hydroxylated anatase TiO2(001) surface with 4.7 terminal OH per square nanometre, etch step *Ti + *OH + HBr(g) → *Ti-Br + H2O(g) (HBr turning OH into H2O), 1.28 nm² cell | r2SCAN+rVV10 (remark: not checked against measurements; a barrierless path may exist; a better way to the gas may need less; a higher saddle may lie on the way; the saddle covers only a later part of the step) | Ea,overall (largest rise from any state to a later one, incl. desorption) 1.79 eV
amorphous HfO2 film surface with an areal OH density of 6.7/nm², reaction O-H* + ZrCl4 → O-ZrCl3* + HCl, 1.19 nm² cell | optB88-vdW//r2SCAN+rVV10 (remark: r2SCAN+rVV10 missed its lab check on barriers; one patch of a glass that a learned potential made) | saddle-point energy relative to the isolated reactants -1.48 eV
non-crystalline InGaZnO4 formed by cooling at 270 kelvin per picosecond, Ga atom (bonded to 5 O; to 4 O without the defect; 3.25 Å from the defect) at an O vacancy (charge 0; the missing O was bonded to 1 Ga and 2 Zn; nearest metals Ga at 1.5 Å, Zn at 1.7 Å, Zn at 1.9 Å, Ga at 2.7 Å and Ga at 2.7 Å) | HSE06 on r2SCAN geometries (remark: such values missed their lab check; a learned potential made the glass; includes a lasting rearrangement of the glass) | ⁷¹Ga quadrupole coupling constant (C_Q) -17.8 MHz
clean (100)-oriented TiN surface, reaction SiMe(NMe2)3 → C7H20N3Si* + H* (by C-H scission, with the H going to the surface's N; SiMe(NMe2)3 = tris(dimethylamino)(methyl)silane), 1.16 nm² cell | r2SCAN+rVV10 | dTS(H–N) of the bond formed in the reaction 1.19 Å | dTS(C–H) of the bond cleaved in the reaction 1.54 Å | lower bound on the imaginary frequency of the transition state 718 1/cm
a-In–Ga–Zn–O with cation ratio In:Ga:Zn = 1:1:2, O atom (bonded to 1 In and 3 Zn; 3.44 Å from the defect) at an O vacancy (charge +2; the missing O was bonded to 1 In, 1 Ga and 2 Zn; nearest metals Zn at 2.4 Å, Zn at 2.4 Å, Ga at 2.6 Å, Zn at 3.3 Å and Ga at 3.4 Å) | HSE06 on r2SCAN geometries (remark: such values missed their lab check; a learned potential made the glass; includes a lasting rearrangement of the glass) | nuclear quadrupole coupling constant C_Q of ¹⁷O -3.06 MHz
CH3CH(CH3)NC(CH3)NC(CH2)CH3* dissociation to CH3CH(CH3)NC(CH3)NC(CH)CH3* + H* on the NiAl(110) surface exposing both Al and Ni | harmonic transition-state theory on RPBE//rev-vdW-DF2 | 200 °C forward rate constant, log10(k/s⁻¹) 5.9 | 300 °C forward rate constant, log10(k/s⁻¹) 7.3 | 400 °C forward rate constant, log10(k/s⁻¹) 8.3 | log10(k_rev/s⁻¹) at 300 °C, per site at unit coverages 6.2
Ti at the Σ3 (112)[1-10] symmetric tilt grain boundary in fcc Cu, substituting on the most open Cu site, one solute atom per 0.63 nm² | r²SCAN (remark: this method missed its lab check) | segregation energy relative to a substitutional site in bulk Cu (negative = favorable segregation) -0.19 eV
the reaction Ru(CH2CHCHCH2)* + O* → Ru* + CH2CHCHCH2O* on Ru(0001) | r2SCAN+rVV10//rev-vdW-DF2 (remark: this method puts whole depositions too far uphill) | ΔE of reaction with adsorbates at infinite separation 0.97 eV